Calculated properties

According to ωB97X-D3(BJ), the ligand-exchange reaction Mo(C3H5)(C5H5)(CO)2 + SiCl4 → MoCl(C5H5)(CO)2 + SiCl3CH2CHCH2 in the gas phase has a r(Mo–Cl) for the bond formed in the first product of 2.31 angstrom, a Mayer bond order of the new Mo-Cl bond in the first product of 0.99, a q_Hirshfeld(Mo) in product 1 of 0.41 e, a Si-C distance (new bond, second product) of 1.85 angstrom, a Mayer bond order of the new Si-C bond in the second product of 1.10 and a partial atomic charge of silicon in the second product (Hirshfeld method) of 0.36 e.
According to ωB97X-D3(BJ), the gas-phase insertion MoCp2Cl2 + SiH2 → Mo(SiH2Cl)Cp2Cl has an interatomic distance of the former Mo–Cl bond in the product of 3.76 angstrom, a MBO of the broken Mo–Cl bond in the product of 0.04, a length of the newly formed Mo–Si bond in the product of 2.48 angstrom, a MBO(Mo–Si) for the new bond in the product of 0.80, a length of the newly formed Si–Cl bond in the product of 2.12 angstrom and a MBO(Si–Cl) for the new bond in the product of 0.98.
At the ωB97X-D3(BJ) level, the gas-phase ligand exchange MoOF4 + BCl3 → MoOClF3 + BCl2F shows a r(Mo–Cl) for the bond formed in the first product of 2.26 angstrom, a Mayer bond order of the new Mo-Cl bond in the first product of 1.08, a q_Hirshfeld(Mo) in product 1 of 1.05 e, a B-F distance (new bond, second product) of 1.32 angstrom, a Mayer bond order of the new B-F bond in the second product of 1.27 and a partial atomic charge of boron in the second product (Hirshfeld method) of 0.25 e.
At the ωB97X-D3(BJ) level, the first-order saddle point on the gas-phase protolysis pathway from MoOClI3 + HI to MoOI4 + HCl (reaction path with 2S+1 = 1) shows a Mo···Cl separation in the bond undergoing cleavage of 2.55 angstrom, an order of the breaking molybdenum-chlorine bond from Mayer analysis of 0.73, a H···I separation in the bond undergoing cleavage of 1.70 angstrom, an order of the breaking hydrogen-iodine bond from Mayer analysis of 0.73, an incipient Mo–I bond distance of 2.99 angstrom and a MBO of the forming Mo–I bond of 0.58.